With r2SCAN, we obtain for monoclinic VSn₂TaSe₈ [P2/m] a density of electronic states g(E) within roughly 0.4 eV on either side of the Fermi level of 0.406 states/eV per atom, a spin polarization near the Fermi level of 39.25 % and a largest on-site spin moment of 1.474 μ_B. With PBEsol, we obtain for In-site Mg (Mg(In)) in tetragonal Ag₅ZnIn [P4/mmm] (1/4 substitution) a density of electronic states g(E) within roughly 0.4 eV on either side of the Fermi level of 0.316 states/eV per atom. Calculations on neutral Ir on the In site (Ir(In)) in tetragonal IrInO₄ [I4₁md] (24-atom supercell) with PBEsol yield a density of electronic states g(E) within roughly 0.4 eV on either side of the Fermi level of 0.525 states/eV per atom. With HSE06, we obtain for Nb-site Bi (Bi(Nb)) (site 1 of 2) in trigonal HfZrNb₂N₄ [P3m1] (1/8 substitution) a density of electronic states g(E) within roughly 0.4 eV on either side of the Fermi level of 0.172 states/eV per atom. Calculations on a neutral Pd vacancy (site 1 of 3) in Fe3Pd5 [Cmmm] (32-atom cell) with r2SCAN yield a density of electronic states g(E) within roughly 0.4 eV on either side of the Fermi level of 0.711 states/eV per atom, a spin polarization near the Fermi level of -62.02 %, a net spin magnetic moment per cell of 45.94 μ_B and a largest on-site spin moment of 3.477 μ_B. Calculations on Mn-site W (W(Mn)) in B2 NiMn [Pm3̄m] (12.5% W substitution) with r2SCAN yield a density of electronic states g(E) within roughly 0.4 eV on either side of the Fermi level of 0.693 states/eV per atom, a spin polarization near the Fermi level of -41.09 %, a net spin magnetic moment per cell of 34.18 μ_B and a largest on-site spin moment of 3.922 μ_B. Calculations on hexagonal Hf₃Zr₃GaBi₂ [P6̄2m] with HSEsol yield a density of electronic states g(E) within roughly 0.4 eV on either side of the Fermi level of 0.302 states/eV per atom. Calculations on Hf substituting for Ti (site 1 of 2) in Ti6NbMoC4 [R3m] (1 in 12) with HSE06 yield a density of electronic states g(E) within roughly 0.4 eV on either side of the Fermi level of 0.491 states/eV per atom.